Simulation summary

According to DFT (r2SCAN), SrMg2RhZn in P4/mmm, No. 123 has an interband ε_2 at 3 eV of 9.2 and an interband ε_2 at 5 eV of 3.8.
At the DFT (r2SCAN) level, PdPtAl2 in Fm-3m, No. 225 shows an interband ε_2 at 3 eV of 10 and an interband ε_2 at 5 eV of 5.4.
At the DFT (r2SCAN) level, La4IrIn2 in C2/m, No. 12 shows an interband ε_2 at 3 eV of 9.3 and an interband ε_2 at 5 eV of 9.9.
According to DFT (r2SCAN), Sr2RuGaN in P4/mmm, No. 123 has an interband ε_2 at 3 eV of 3.2 and an interband ε_2 at 5 eV of 4.1.
According to DFT (r2SCAN), Ni2Ga in P-3m1, No. 164 has an interband ε_2 at 0.5 eV of 90, an interband ε_2 at 0.75 eV of 47, an interband ε_2 at 1 eV of 32, an interband ε_2 at 1.25 eV of 23, an interband ε_2 at 1.5 eV of 21 and an interband ε_2 at 2 eV of 14.
At the DFT (r2SCAN) level, CuCoSe6 in P-1, No. 2 shows an interband ε_2 at 3 eV of 12 and an interband ε_2 at 5 eV of 5.3.
According to DFT (r2SCAN), LaYAg4 in Cmmm, No. 65 has an interband ε_2 at 0.5 eV of 23, an interband ε_2 at 0.75 eV of 19, an interband ε_2 at 1 eV of 22, an interband ε_2 at 1.25 eV of 23, an interband ε_2 at 1.5 eV of 22 and an interband ε_2 at 2 eV of 20.
At the DFT (r2SCAN) level, CaPd4CuGa2 in R-3m, No. 166 shows an interband ε_2 at 3 eV of 7.9 and an interband ε_2 at 5 eV of 5.6.
According to r2SCAN+rVV10, NbPt2Se3 in P21/m has an interband ε_2 at 3 eV of 13 and an interband ε_2 at 5 eV of 7.8.
According to DFT (r2SCAN), CaNiPd2Ga4 in R-3m, No. 166 has an interband ε_2 at 3 eV of 9.9 and an interband ε_2 at 5 eV of 6.0.
At the DFT (r2SCAN) level, YAu2 in I4/mmm, No. 139 shows an interband ε_2 at 0.5 eV of 6.7, an interband ε_2 at 0.75 eV of 9.3, an interband ε_2 at 1 eV of 11, an interband ε_2 at 1.25 eV of 15, an interband ε_2 at 1.5 eV of 21 and an interband ε_2 at 2 eV of 21.
At the r2SCAN+rVV10 level, Ba2PdAg3Sb4 in P-4m2 shows an interband ε_2 at 3 eV of 12 and an interband ε_2 at 5 eV of 7.2.
According to DFT (r2SCAN), CaGe in Cmcm, No. 63 has an interband ε_2 at 3 eV of 12 and an interband ε_2 at 5 eV of 7.0.
According to DFT (r2SCAN), CuAgSn in Immm, No. 71 has an interband ε_2 at 3 eV of 9.1 and an interband ε_2 at 5 eV of 4.9.
At the DFT (r2SCAN) level, Sr3RhTi2O9 in P-3m1 shows an interband ε_2 at 3 eV of 2.8 and an interband ε_2 at 5 eV of 7.6.
According to DFT (r2SCAN), NbNiRuGa in I-4m2, No. 119 has an interband ε_2 at 3 eV of 20 and an interband ε_2 at 5 eV of 12.
At the DFT (r2SCAN) level, ordered CaZn2In1.5Ga0.5 in P-4m2, No. 115 shows an interband ε_2 at 0.5 eV of 25, an interband ε_2 at 0.75 eV of 22, an interband ε_2 at 1 eV of 15, an interband ε_2 at 1.25 eV of 14, an interband ε_2 at 1.5 eV of 19 and an interband ε_2 at 2 eV of 24.
At the DFT (r2SCAN) level, SrPd2P4 in Fddd, No. 70 shows an interband ε_2 at 3 eV of 9.5 and an interband ε_2 at 5 eV of 7.6.
At the DFT (r2SCAN) level, ScCo2As2 in P4/nmm, No. 129 shows an interband ε_2 at 0.5 eV of 41, an interband ε_2 at 0.75 eV of 26, an interband ε_2 at 1 eV of 23, an interband ε_2 at 1.25 eV of 21, an interband ε_2 at 1.5 eV of 17 and an interband ε_2 at 2 eV of 20.
According to DFT (r2SCAN), TiNbSnB in P-6m2, No. 187 has an interband ε_2 at 0.5 eV of 53, an interband ε_2 at 0.75 eV of 37, an interband ε_2 at 1 eV of 29, an interband ε_2 at 1.25 eV of 23, an interband ε_2 at 1.5 eV of 19 and an interband ε_2 at 2 eV of 20.
According to DFT (r2SCAN), B1 YS has an interband ε_2 at 0.5 eV of 4.5, an interband ε_2 at 0.75 eV of 2.0, an interband ε_2 at 1 eV of 1.3, an interband ε_2 at 1.25 eV of 1.2, an interband ε_2 at 1.5 eV of 1.1 and an interband ε_2 at 2 eV of 1.0.
According to DFT (r2SCAN), Sc4C2SbTe in P-6m2, No. 187 has an interband ε_2 at 0.5 eV of 19, an interband ε_2 at 0.75 eV of 43, an interband ε_2 at 1 eV of 23, an interband ε_2 at 1.25 eV of 13, an interband ε_2 at 1.5 eV of 9.5 and an interband ε_2 at 2 eV of 13.
According to DFT (r2SCAN), Y2Ru2Sn in Immm has an interband ε_2 at 3 eV of 15 and an interband ε_2 at 5 eV of 7.9.
At the DFT (r2SCAN) level, Fe5Ga2Al in I4/mmm, No. 139 shows an interband ε_2 at 3 eV of 12 and an interband ε_2 at 5 eV of 8.0.